First-principles data

Q: What does r²SCAN+rVV10 give for HfZrTiO<sub>6</sub> (hafnium zirconium titanium oxide) (P3m1, trigonal)?
A: The hole eff. mass (directional harmonic avg.) is 0.709 m₀.

Task: estimate the v2-sregTM result for Ca<sub>2</sub>HgO<sub>3</sub> (calcium mercury oxide) (P-3m1, trigonal) (remark: doubtful).
Answer: hole eff. mass (directional harmonic avg.) 0.792 m₀

Task: estimate the DFT-r2SCAN result for Ag<sub>2</sub>TaPO<sub>6</sub> (C2/m, monoclinic) (remark: doubtful).
Answer: hole eff. mass (directional harmonic avg.) 8.753 m₀

Task: estimate the SG4 result for wolframite-type GaTaO<sub>4</sub> ((001)-plane biaxial strain: +3%) (remark: doubtful).
Answer: hole eff. mass (directional harmonic avg.) 1.607 m₀

Task: estimate the DFT-PBEsol result for Ag2CuF4 (Cmce).
Answer: hole eff. mass (directional harmonic avg.) 1.591 m₀ and largest local spin magnetic moment μ<sub>spin</sub> 0.639 Bohr magnetons

Task: estimate the DFT-PBEsol result for Pb<sub>5</sub>CdSeTe<sub>5</sub> (P3m1, trigonal).
Answer: hole eff. mass (directional harmonic avg.) 0.186 m₀

Q: What does r²SCAN+D3(BJ) give for C<sub>2</sub>H<sub>6</sub>Cl<sub>5</sub>TaTe (Cmc2<sub>1</sub>, orthorhombic) (external pressure of 4 GPa)?
A: The hole eff. mass (directional harmonic avg.) is 1.282 m₀.

Task: estimate the DFT-PBEsol result for Na<sub>2</sub>SnCl<sub>6</sub> (sodium tin chloride) (Fm-3m, cubic) (remark: doubtful).
Answer: hole eff. mass (directional harmonic avg.) 1.293 m₀

Task: estimate the AM05 result for Na<sub>2</sub>In<sub>2</sub>S<sub>3</sub>Te (C2, monoclinic).
Answer: hole eff. mass (directional harmonic avg.) 0.642 m₀

Task: estimate the DFT (LDA) result for Cd<sub>2</sub>SeTe (P-4m2, tetragonal) (uniaxial strain ε = +1% along [100]).
Answer: hole eff. mass (directional harmonic avg.) 0.106 m₀, E<sub>strained</sub> − E<sub>unstrained</sub> 0.416 meV atom⁻¹ and uniaxial stress (tension positive) 0.442 GPa

Q: What does mBEEF give for BaPd2O4 (P21/m)?
A: The hole eff. mass (directional harmonic avg.) is 0.993 m₀.

Q: What does SCAN give for Rb<sub>2</sub>SeI<sub>6</sub> (Fm-3m, cubic) (remark: doubtful)?
A: The hole eff. mass (directional harmonic avg.) is 0.805 m₀.

Task: estimate the TASK result for C6H12N2S4 (P-1) (at 2 GPa) (remark: doubtful).
Answer: hole eff. mass (directional harmonic avg.) 1.921 m₀

Q: What does DFT-r2SCAN give for Zr<sub>4</sub>Pt<sub>4</sub>SnGeSi<sub>2</sub> (Pm, monoclinic) (uniaxial strain ε = +2.4% along [001])?
A: The hole eff. mass (directional harmonic avg.) is 0.428 m₀, the E<sub>strained</sub> − E<sub>unstrained</sub> is 6.449 meV atom⁻¹ and the uniaxial stress (tension positive) is 4.319 GPa.

Q: What does PBEsol+D3 give for Na<sub>3</sub>Cu<sub>3</sub>P<sub>2</sub>S<sub>8</sub> (P1, triclinic) (remark: doubtful)?
A: The hole eff. mass (directional harmonic avg.) is 1.110 m₀.

Q: What does HSE06+D3 give for C<sub>28</sub>H<sub>26</sub>Pb<sub>2</sub> (P-1, triclinic) (remark: doubtful)?
A: The hole eff. mass (directional harmonic avg.) is 5.415 m₀.